First-principles data

Compound  Theory  TS Al···Br distance (bond cleavage) [Å]  ν‡ (magnitude of the imaginary frequency, fixed slab) [cm-1]  q_ads(TS), net Bader charge [e]  ΔZPE‡ (forward) [eV]
dissociation of adsorbed Al(CH3CH(CH2)CH3)Br into Al(CH3CH(CH2)CH3)* and Br* on Al-terminated γ-TiAl(110)  rev-vdW-DF2  3.45  17  -0.82  0.00